First-principles data

r2SCAN meta-GGA run on NbVCoPt [Pmmm] finished: ΔH_f = -0.35 eV/atom
r2SCAN meta-GGA run on SrCu2Al [P63/mmc] finished: ΔH_f = -0.26 eV/atom
r2SCAN meta-GGA run on K2CaThO4 [P2/m] finished: ΔH_f = -2.89 eV/atom
r2SCAN meta-GGA run on LaRh3SnB [Cmcm] finished: ΔH_f = -0.67 eV/atom
r2SCAN meta-GGA run on Sc4TaRu5 [P4/mmm] finished: ΔH_f = -0.62 eV/atom
r2SCAN meta-GGA run on Sc8Al2Sn [C2/m] finished: ΔH_f = -0.33 eV/atom
r²SCAN+U run on Ag3Cr(PO4)2 [C2/m] finished: ΔH_f = -1.81 eV/atom
r²SCAN+rVV10 run on KNaZnTe2 [C2/c] finished: ΔH_f = -0.90 eV/atom
r2SCAN meta-GGA run on MoFe14Si [Cmmm] finished: ΔH_f = -0.01 eV/atom
r2SCAN meta-GGA run on Ta14VW [Cmmm] finished: ΔH_f = -0.01 eV/atom
r2SCAN meta-GGA run on ThCr2Si2-type SrCo2Si2 [I4/mmm] finished: ΔH_f = -0.46 eV/atom
r²SCAN+rVV10 run on C10H16CdN6NiO2 [C2/c] finished: ΔH_f = -0.15 eV/atom
r²SCAN+rVV10 run on Ba2CaPt4Sb3 [P-4m2] finished: ΔH_f = -0.95 eV/atom
r2SCAN meta-GGA run on La6Ag2CN [P21/c] finished: ΔH_f = -0.48 eV/atom
r2SCAN meta-GGA run on Tl3Pb4 [I4/mmm] finished: ΔH_f = -0.02 eV/atom
r2SCAN meta-GGA run on Nb3VB7 [Cmcm] finished: ΔH_f = -0.76 eV/atom
r2SCAN meta-GGA run on CaLaAl3O7 [Cmm2] finished: ΔH_f = -3.44 eV/atom
r2SCAN meta-GGA run on Ti2MoGa [P4/mmm] finished: ΔH_f = -0.41 eV/atom
r²SCAN+U+rVV10 run on CuCoBr4 [I-4] finished: ΔH_f = -0.47 eV/atom
r2SCAN meta-GGA run on Sr2Pd4Ge3P [P-4m2] finished: ΔH_f = -0.74 eV/atom
r²SCAN+rVV10 run on MgTe [Pm-3n] finished: ΔH_f = -0.89 eV/atom; vs experiment: MgTe (wurtzite, P63mc): formation enthalpy -209.2 kJ/mol (298 K)
r2SCAN meta-GGA run on monoclinic KClO3 [P21/m] finished: ΔH_f = -0.81 eV/atom; vs experiment: formation enthalpy -397.73 kJ/mol (298.15 K)
r2SCAN meta-GGA run on Nb2Pd5Pt5 [C2/m] finished: ΔH_f = -0.50 eV/atom
r²SCAN+U run on Co2V2O7 [P21/c] finished: ΔH_f = -2.01 eV/atom
r2SCAN meta-GGA run on Ba2AgZn [P4/mmm] finished: ΔH_f = -0.19 eV/atom
r²SCAN+U run on NiP3O9 [Pccn] finished: ΔH_f = -2.09 eV/atom
r2SCAN meta-GGA run on TiFe5Al4 [P4/mmm] finished: ΔH_f = -0.20 eV/atom
r²SCAN+U run on CaFe2F10 [Pc] finished: ΔH_f = -2.61 eV/atom
r2SCAN meta-GGA run on La2Rh2Ir5 [R-3m] finished: ΔH_f = -0.54 eV/atom
r2SCAN meta-GGA run on Cs3In3(PO4)4 [C2/c] finished: ΔH_f = -2.35 eV/atom
r2SCAN meta-GGA run on La5Co4 [C2/m] finished: ΔH_f = 0.05 eV/atom
r2SCAN meta-GGA run on Fe3Co [P2/m] finished: ΔH_f = -0.10 eV/atom